With r²SCAN+rVV10, we obtain for non-crystalline In$_{2}$O$_{3}$–GeO$_{2}$–ZrO$_{2}$ (43.9 mol% In$_{2}$O$_{3}$, 36 mol% GeO$_{2}$, 20.1 mol% ZrO$_{2}$) (remark: a learned potential made the glass; this method failed its lab check; its conductivities tend to be low) an Allen-Feldman thermal conductivity at room temperature of 0.758 W m-1 K-1 and a thermal diffusivity at room temperature of 0.310 mm²/s.

With r²SCAN+rVV10, we obtain for non-crystalline Hf$_{0.5}$Al$_{0.26}$Zr$_{0.15}$La$_{0.09}$O$_{1.09}$N$_{0.49}$ (remark: a learned potential made the glass; this method failed its lab check; its conductivities tend to be low) an Allen-Feldman thermal conductivity at room temperature of 0.784 W m-1 K-1 and a thermal diffusivity at room temperature of 0.326 mm²/s.

With r²SCAN+rVV10, we obtain for non-crystalline ZrO$_{0.8}$N$_{0.8}$ (remark: a learned potential made the glass; this method failed its lab check; its conductivities tend to be low) an Allen-Feldman thermal conductivity at room temperature of 0.998 W m-1 K-1 and a thermal diffusivity at room temperature of 0.420 mm²/s.

Calculations on non-crystalline Si$_{0.1}$B$_{0.2}$N$_{0.3}$H$_{0.4}$ (density 2.261 g/cm³) with r²SCAN+rVV10 (remark: a learned potential made the glass; this method failed its lab check; its conductivities tend to be low) yield an Allen-Feldman thermal conductivity at room temperature of 0.984 W m-1 K-1 and a thermal diffusivity at room temperature of 0.454 mm²/s.

Calculations on non-crystalline C$_{52}$H$_{23}$Si$_{25}$ (density 2.574 g/cm³) with r²SCAN+rVV10 (remark: a learned potential made the glass; this method failed its lab check; its conductivities tend to be low) yield an Allen-Feldman thermal conductivity at room temperature of 1.08 W m-1 K-1 and a thermal diffusivity at room temperature of 0.525 mm²/s.

With r²SCAN+rVV10, we obtain for non-crystalline Al$_{2}$O$_{3}$–Sc$_{2}$O$_{3}$–SiO$_{2}$ (48.3 mol% Al$_{2}$O$_{3}$, 18.3 mol% Sc$_{2}$O$_{3}$, 33.3 mol% SiO$_{2}$) (remark: a learned potential made the glass; this method failed its lab check; its conductivities tend to be low) an Allen-Feldman thermal conductivity at room temperature of 1.21 W m-1 K-1 and a thermal diffusivity at room temperature of 0.526 mm²/s.

Calculations on non-crystalline Si$_{0.7}$Al$_{0.3}$O$_{1.46}$N$_{0.26}$ with r²SCAN+rVV10 (remark: a learned potential made the glass; this method failed its lab check; its conductivities tend to be low) yield an Allen-Feldman thermal conductivity at room temperature of 1.04 W m-1 K-1 and a thermal diffusivity at room temperature of 0.536 mm²/s.

With r²SCAN+rVV10, we obtain for amorphous Sb32Ge5Se63 (remark: a learned potential made the glass; this method failed its lab check; its conductivities tend to be low) an Allen-Feldman thermal conductivity at room temperature of 0.166 W m-1 K-1 and a thermal diffusivity at room temperature of 0.126 mm²/s.

Calculations on non-crystalline La$_{0.43}$Al$_{0.22}$Hf$_{0.18}$Zr$_{0.17}$O$_{0.74}$N$_{0.63}$ with r²SCAN+rVV10 (remark: a learned potential made the glass; this method failed its lab check; its conductivities tend to be low) yield an Allen-Feldman thermal conductivity at room temperature of 0.710 W m-1 K-1 and a thermal diffusivity at room temperature of 0.336 mm²/s.

Calculations on non-crystalline ZnO-In$_{2}$O$_{3}$-Ga$_{2}$O$_{3}$ (molar ratio 63:21.9:15.1) with r²SCAN+rVV10 (remark: a learned potential made the glass; this method failed its lab check; its conductivities tend to be low) yield an Allen-Feldman thermal conductivity at room temperature of 0.767 W m-1 K-1 and a thermal diffusivity at room temperature of 0.295 mm²/s.

With r²SCAN+rVV10, we obtain for non-crystalline B$_{2}$O$_{3}$–SiO$_{2}$ (37.9 mol% B$_{2}$O$_{3}$, 62.1 mol% SiO$_{2}$) (remark: a learned potential made the glass; the cells have voids; this method failed its lab check; its conductivities tend to be low) an Allen-Feldman thermal conductivity at room temperature of 0.695 W m-1 K-1 and a thermal diffusivity at room temperature of 0.427 mm²/s.

Calculations on non-crystalline C$_{40}$Si$_{36}$N$_{24}$ (density 2.122 g/cm³) with r²SCAN+rVV10 (remark: a learned potential made the glass; this method failed its lab check; its conductivities tend to be low) yield an Allen-Feldman thermal conductivity at room temperature of 0.923 W m-1 K-1 and a thermal diffusivity at room temperature of 0.549 mm²/s.

Calculations on non-crystalline SnO$_{2}$–Al$_{2}$O$_{3}$–In$_{2}$O$_{3}$ (61.1 mol% SnO$_{2}$, 24.3 mol% Al$_{2}$O$_{3}$, 14.6 mol% In$_{2}$O$_{3}$) with r²SCAN+rVV10 (remark: a learned potential made the glass; this method failed its lab check; its conductivities tend to be low) yield an Allen-Feldman thermal conductivity at room temperature of 0.790 W m-1 K-1 and a thermal diffusivity at room temperature of 0.325 mm²/s.

Calculations on non-crystalline H$_{40}$N$_{11}$Si$_{49}$ (density 1.806 g/cm³) with r²SCAN+rVV10 (remark: a learned potential made the glass; this method failed its lab check; its conductivities tend to be low) yield an Allen-Feldman thermal conductivity at room temperature of 0.426 W m-1 K-1 and a thermal diffusivity at room temperature of 0.260 mm²/s.

With r²SCAN+rVV10, we obtain for non-crystalline Ge$_{21}$As$_{14}$Sb$_{27}$S$_{38}$ (at.%) (remark: a learned potential made the glass; this method failed its lab check; its conductivities tend to be low) an Allen-Feldman thermal conductivity at room temperature of 0.176 W m-1 K-1 and a thermal diffusivity at room temperature of 0.123 mm²/s.

With r²SCAN+rVV10, we obtain for non-crystalline B$_{58}$Si$_{36}$C$_{6}$ (density 2.074 g/cm³) (remark: a learned potential made the glass; this method failed its lab check; its conductivities tend to be low) an Allen-Feldman thermal conductivity at room temperature of 0.753 W m-1 K-1 and a thermal diffusivity at room temperature of 0.390 mm²/s.

Calculations on non-crystalline ZnO-Ga$_{2}$O$_{3}$-In$_{2}$O$_{3}$ (molar ratio 81.7:13:5.3) with r²SCAN+rVV10 (remark: a learned potential made the glass; this method failed its lab check; its conductivities tend to be low) yield an Allen-Feldman thermal conductivity at room temperature of 0.762 W m-1 K-1 and a thermal diffusivity at room temperature of 0.289 mm²/s.

Calculations on amorphous Sn15Te78Se7 with r²SCAN+rVV10 (remark: a learned potential made the glass; this method failed its lab check; its conductivities tend to be low) yield an Allen-Feldman thermal conductivity at room temperature of 0.144 W m-1 K-1 and a thermal diffusivity at room temperature of 0.125 mm²/s.

With r²SCAN+rVV10, we obtain for non-crystalline Al$_{0.56}$Hf$_{0.44}$O$_{0.77}$N$_{0.63}$ (remark: a learned potential made the glass; this method failed its lab check; its conductivities tend to be low) an Allen-Feldman thermal conductivity at room temperature of 0.853 W m-1 K-1 and a thermal diffusivity at room temperature of 0.350 mm²/s.

Calculations on non-crystalline Al$_{2}$O$_{3}$–SiO$_{2}$ (49.3 mol% Al$_{2}$O$_{3}$, 50.7 mol% SiO$_{2}$) with r²SCAN+rVV10 (remark: a learned potential made the glass; this method failed its lab check; its conductivities tend to be low) yield an Allen-Feldman thermal conductivity at room temperature of 1.20 W m-1 K-1 and a thermal diffusivity at room temperature of 0.541 mm²/s.

With r²SCAN+rVV10, we obtain for non-crystalline Ge$_{23}$As$_{7}$Se$_{39}$S$_{31}$ (at.%) (remark: a learned potential made the glass; this method failed its lab check; its conductivities tend to be low) an Allen-Feldman thermal conductivity at room temperature of 0.146 W m-1 K-1 and a thermal diffusivity at room temperature of 0.113 mm²/s.

Calculations on non-crystalline SiO$_{2}$–La$_{2}$O$_{3}$ (89.5 mol% SiO$_{2}$, 10.5 mol% La$_{2}$O$_{3}$) with r²SCAN+rVV10 (remark: a learned potential made the glass; this method failed its lab check; its conductivities tend to be low) yield an Allen-Feldman thermal conductivity at room temperature of 0.716 W m-1 K-1 and a thermal diffusivity at room temperature of 0.397 mm²/s.

With r²SCAN+rVV10, we obtain for non-crystalline H$_{42}$Si$_{58}$ (density 2.048 g/cm³) (remark: a learned potential made the glass; this method failed its lab check; its conductivities tend to be low) an Allen-Feldman thermal conductivity at room temperature of 0.530 W m-1 K-1 and a thermal diffusivity at room temperature of 0.287 mm²/s.

Calculations on non-crystalline Ga$_{2}$O$_{3}$–SiO$_{2}$–WO$_{3}$ (34.2 mol% Ga$_{2}$O$_{3}$, 40.3 mol% SiO$_{2}$, 25.5 mol% WO$_{3}$) with r²SCAN+rVV10 (remark: a learned potential made the glass; this method failed its lab check; its conductivities tend to be low) yield an Allen-Feldman thermal conductivity at room temperature of 0.546 W m-1 K-1 and a thermal diffusivity at room temperature of 0.276 mm²/s.